We ran HSE06-D3(BJ)//r2SCAN+rVV10 on the reaction O-H* + Ru(EtCp)2 → O-Ru(EtCp)* + EtCpH (Ru(EtCp)2 = bis(ethylcyclopentadienyl)ruthenium) at a full inhibitor layer of octylphosphonic acid (bound by OctPO3H2 + OH* → PC8H18O3* + H2O; 0.7 per nm²) on methylated a-SiO2 slab modeling SiOCH, bearing 2.8 Si-CH3 groups and 1.4 OH groups per nm² (simulation cell cross-section 1.45 nm²) (remark: not checked against measurements; one patch of a glass that a learned potential made; the slab may have a lower form) and found that its E_TS relative to the separated reactants is 1.71 eV, its transition-state energy relative to the adsorbed state is 2.72 eV, its ΔE_TS = E_TS(with inhibitor) − E_TS(without inhibitor), best site on each surface is 0.47 eV, its adsorbed-product state energy with respect to the isolated reactants is 1.04 eV and its energy of the separated products relative to the separated reactants is 2.32 eV.